First-principles data

formula & system & method & remark & result \\
\hline
unsupported 6-cation-layer (001) slab cleaved from ferroelectric o-ZrO$_2$ (Pca21) & c-polar, 1×2 cell, 2 OH⁻ on the +P face and 2 H⁺ on the −P face, 1 La-for-Zr and 1 F-for-O per 53 Å² cell, dopants in the surface cation layer at the −P end & LDA on r2SCAN+rVV10 geometries & not checked against measurements & La doping energy relative to hexagonal La$_2$O$_3$ and HF as reactants and monoclinic ZrO$_2$ and H$_2$O as products -2.783 eV per La \\
t-HfO$_2$ (101) slab in vacuum (P42/nmc, 6 cation layers) & indices based on a 3.6 × 3.6 × 5.2 Å cell, 2 H$_2$O uptake on each face, 2 La on the Hf sublattice with 1 O vacancy per 45 Å² cell, dopants in the innermost layers & r2SCAN+rVV10 & not checked against measurements; the doped film is only metastable & solution energy E$_{sol}$ of La from hexagonal La$_2$O$_3$, with release of monoclinic HfO$_2$ -0.048 eV per La \\
a free-standing (111) film of 6 cation layers cut from polar orthorhombic (Pca21) Hf0.5Zr0.5O2 & polar axis c, Hf and Zr in alternate planes, with 1 × (OH⁻ added on the positive face and H⁺ added on the negative face), doped with 1 La for Hf and 1 interstitial H per 45 Å² cell, dopants in the middle layers & PBEsol on r2SCAN+rVV10 geometries & not checked against measurements & solution energy relative to hexagonal La$_2$O$_3$, H$_2$O and monoclinic HfO$_2$ 0.326 eV per La \\